## amorphous HfO2 with 6.7 OH per nm², (cyclopentadienyl)trimethoxohafnium adsorbed on a full inhibitor layer of aniline (bound by aniline + OH* → C6H6N* + H2O; 4.2 per nm²), less one molecule per cell,, 1.19 nm² cell
rev-vdW-DF2//r2SCAN+rVV10 results
remark: not checked against measurements; it binds more strongly between the inhibitors; one patch of a glass that a learned potential made
molecular adsorption energy (negative if bound): -0.82 eV

## bare Cu(111), bis(cyclopentadienyl)dimethylhafnium adsorbed on a full inhibitor layer of aniline (bound by aniline → C6H6N* + ½ H2; 5.4 per nm²), less one molecule per cell,, 1.48 nm² cell
optB88-vdW//r2SCAN+rVV10 results
remark: not checked against measurements
molecular adsorption energy (negative if bound): -0.75 eV

## bare (100) face of TiN, tricarbonyl(cycloheptatriene)molybdenum adsorbed on a full inhibitor layer of 3-hexyne (bound by hexyne → C6H9* + ½ H2; 2.8 per nm²), cell footprint 1.78 nm²
optB88-vdW//r2SCAN+rVV10 results
remark: not checked against measurements
molecular adsorption energy (negative if bound): -0.79 eV

## hydroxylated monoclinic ZrO2(-111), with 4.5 bridging OH per nm², tetrakis(dimethylamido)zirconium adsorbed on a full inhibitor layer of acetic acid (bound by AcOH + OH* → C2H3O2* + H2O; 4.5 per nm²), 1.33 nm² cell
HSE06-D3(BJ)//r2SCAN+rVV10 results
remark: not checked against measurements
molecular adsorption energy (negative if bound): -1.07 eV

## methylated amorphous SiO2 (a model of SiOCH), with 2.8 Si-CH3 and 1.4 OH per nm², carrying the product of O-H* + Ru(dmpd)2 → O-Ru(dmpd)* + Hdmpd, H2 adsorbed, cell footprint 1.45 nm²
ωB97M-V//r2SCAN+rVV10 results
remark: not checked against measurements; one patch of a glass that a learned potential made; the precursor's own reaction is doubtful; the slab may have a lower form
molecular adsorption energy (negative if bound): -0.59 eV

## AlN(0001), with NH2 on three in four of the top Al atoms and NH3 on the rest, carrying the product of Mo(cht)(CO)3 → Mo(cht)(CO)2* + CO, H2 adsorbed, 1.00 nm² cell
rev-vdW-DF2//r2SCAN+rVV10 results
remark: not checked against measurements; the polar slab has an unscreened field
molecular adsorption energy (negative if bound): -0.09 eV

## a-Si3N4 with an areal density of 4.3 per nm² for NH2 and 4.3 per nm² for NH, (cyclopentadienyl)tris(dimethylamido)hafnium adsorbed on a full inhibitor layer of butanoic acid (bound by nPrCOOH + NH2* → C4H7O2* + NH3; 4.3 per nm²), less one molecule per cell,, cell footprint 1.16 nm²
rev-vdW-DF2//r2SCAN+rVV10 results
remark: not checked against measurements; one patch of a glass that a learned potential made; the slab has a lower form
molecular adsorption energy (negative if bound): -0.74 eV

## Rh(111) (clean surface), HfCl4 adsorbed on a full inhibitor layer of aniline (bound by aniline → C6H6N* + ½ H2; 3.0 per nm²), less one molecule per cell,, cell footprint 0.99 nm²
r2SCAN+rVV10 results
remark: not checked against measurements; r2SCAN+rVV10's magnetism here may be an artefact; the inhibitors move aside, over an unknown barrier
molecular adsorption energy (negative if bound): -1.95 eV